When a neutral In vacancy in InMo3Se3 (P63/m) (In-rich) is calculated with r2SCAN+rVV10, the unrelaxed formation energy is 0.10 eV and the change of net moment is 0.0 μB.
We ran r2SCAN+rVV10 on monoclinic ZrIn₂F₆ (001) (C2/m) (top layer In, then 2 F) and found that its surface energy is 0.1 J/m².
We ran r2SCAN+rVV10 with HSE06 band edges on Co on Y's site in CsYCdSe3 (Cmcm) and found that its zero phonon line (electron capture at charge 0) is 2.13 eV, its relaxation energy (electron capture at charge 0) is 0.62 eV, its mean phonon energy (electron capture at charge 0) is 18 meV, its lower bound on the Huang Rhys factor (electron capture at charge 0) is 34.2, its classical barrier to nonradiative capture (electron capture at charge 0) is 0.92 eV and its emission peak if radiative (electron capture at charge 0) is 1.51 eV.
We ran DFT (r2SCAN) on tetragonal Ga₂InZn₂ (001) (I4/mmm) (top layer Zn, then 2 Ga) and found that its work function is 3.7 eV.
We ran r2SCAN+rVV10 on orthorhombic NbK₃S₄ (011) (Pnma) (top layer S, then S) and found that its theoretical gap at face is 2.40 eV.
When a nearest-neighbor C_{B}–S_{N} pair in c-BN is calculated with DFT (r2SCAN) (remark: C_B–S_N can rearrange into a lower defect), the transition level above valence band (+2/+1) is 3.35 eV.
We ran r2SCAN with HSE06 band edges on interstitial W in wurtzite AlN (P63mc) (remark: further charges may be stable) and found that its transition level above valence band (+4/+3) is 1.19 eV, its transition level below conduction band (+4/+3) is 4.41 eV, its transition level above valence band (+3/+2) is 2.21 eV, its transition level below conduction band (+3/+2) is 3.39 eV, its transition level above valence band (+2/+1) is 3.02 eV and its transition level below conduction band (+2/+1) is 2.58 eV.
When V_{Ga} in chalcopyrite GaSb₀.₅As₀.₅ (in the growth that favours it most) is calculated with r2SCAN+rVV10 with HSE06 band edges, the formation energy with Fermi level at valence band top (charge -2) is 3.11 eV and the formation energy with Fermi level at valence band top (charge -3) is 3.72 eV.
We ran hybrid DFT (HSE06) on a nearest-neighbor Al_{Si}–Si_{Hf} pair in zircon-type HfSiO₄ (remark: Al_Si–Si_Hf can rearrange into a lower defect) and found that its binding energy (positive if they attract) (Fermi level at mid-gap) is 0.69 eV, its binding energy (positive if they attract) (Fermi level at the conduction band's bottom) is -0.27 eV and its binding energy (positive if they attract) (between neutral defects) is 1.04 eV.
When interstitial Ca in CaWO4 (I41/a) is calculated with r2SCAN with HSE06 band edges (remark: further charges may be stable), the zero phonon line (hole capture at charge +1) is 3.86 eV, the relaxation energy (hole capture at charge +1) is 0.90 eV, the emission peak if radiative (hole capture at charge +1) is 2.96 eV and the emission width at 300 K (hole capture at charge +1) is 0.66 eV.
When Ba3Te2 (R-3m) is calculated with hybrid DFT (HSE06), the theoretical layer band gap is 0.00 eV.
We ran hybrid DFT (HSE06) on Al on Zr's site next to Y on Zr's site in monoclinic ZrO2 (P21/c) (remark: the host may rearrange around Al_Zr–Y_Zr(0)) and found that its transition level above valence band (0/-2) is 1.53 eV and its transition level below conduction band (0/-2) is 3.68 eV.
When monoclinic VRhSe₄ (Cm) is calculated with r2SCAN+rVV10, the exfoliation energy is 23.5 meV/Å², the exfoliation energy is 80 meV/atom, the layer step in vacuum level is 0.02 eV and the layer thickness between outermost nuclei is 3.36 Å.
When rhombohedral Al₈NbHf₃ (011̄2) (R3m) (top layer 6 Al, then 2 Hf and, on the other side, top layer HfNb, then 2 Al) is calculated with DFT (r2SCAN), the mean surface energy is 1.55 J/m² and the mean tensile surface stress averaged over directions is 2.1 N/m.
When a nearest-neighbor La_{Hf}–La_{Hf} pair in monoclinic ordered Hf₀.₅Zr₀.₅O₂ (Pc) (an ordered alloy) is calculated with DFT (r2SCAN) (remark: the host may rearrange around La_Hf–La_Hf(+2); La_Hf–La_Hf can rearrange into a lower defect), the metastable transition level above valence band (+2/+1) is -0.08 eV.
We ran r2SCAN+U on the (001) surface of SmVO3 (Pnma) (ending in 2 O over O, from the bulk band edges) (remark: 4f levels left out) and found that its ionization potential is 4.1 eV.
We ran DFT (r2SCAN) on a nearest-neighbor V_{Zn}–Hᵢ pair in monoclinic ZnGaInO₄ (P2/m) (an ordered alloy) (remark: the host may rearrange around v_Zn–H_i(+2); a lower state of v_Zn–H_i(+2) may be missing; the host may rearrange around v_Zn–H_i(+1)) and found that its transition level above valence band (+2/+1) is -0.26 eV.
When tetragonal CdAs₂ (211) (I4₁22) (top layer a half-occupied layer of Cd, then As, from the bulk band edges) is calculated with r2SCAN+rVV10, the ionization potential is 4.9 eV.
When Sn on Bi's site in Bi4In2S9 (P-3c1) (site 4d at 1/3 2/3 0.02, in the growth that favours it most) is calculated with r2SCAN+rVV10 with HSE06 band edges, the formation energy with Fermi level at valence band top (charge +1) is -0.21 eV and the formation energy with Fermi level at valence band top (charge -1) is 1.12 eV.
We ran r2SCAN with HSE06 band edges on C_{O} in monoclinic Sr₂Ge₃O₈ (C2/m) (site 4i at 0.09 0 0.4, in the growth that favours it most) and found that its formation energy with Fermi level at valence band top (charge +4) is -5.59 eV, its formation energy with Fermi level at valence band top (charge +3) is -2.63 eV, its formation energy with Fermi level at valence band top (charge +2) is -0.29 eV, its formation energy with Fermi level at valence band top (charge +1) is 2.41 eV, its formation energy with Fermi level at valence band top (charge -1) is 7.85 eV and its formation energy with Fermi level at valence band top (charge -2) is 11.75 eV.
When tetragonal RhYCa (I4mm) is calculated with r2SCAN+rVV10, the net magnetic moment is 0.0 μB per atom.
We ran r2SCAN with HSE06 band edges on V_{P} in orthorhombic MgSiAsP (I2₁2₁2₁) (in the growth that favours it most) (remark: further charges may be stable) and found that its formation energy with Fermi level at valence band top (charge +3) is 1.43 eV, its formation energy with Fermi level at valence band top (charge +2) is 1.70 eV, its formation energy with Fermi level at valence band top (charge +1) is 1.92 eV, its formation energy with Fermi level at valence band top (charge 0) is 2.77 eV and its formation energy with Fermi level at valence band top (charge -1) is 3.88 eV.
When orthorhombic AlCo₂ZrSc (001) (Imm2) (top layer a half-occupied layer of Sc, then Zr) is calculated with DFT (r2SCAN), the work function is 3.4 eV.
When the (0001) surface of Sr3Ag2 (R-3) (ending in 3 Sr over 3 Ag) is calculated with DFT (r2SCAN), the work function is 2.6 eV.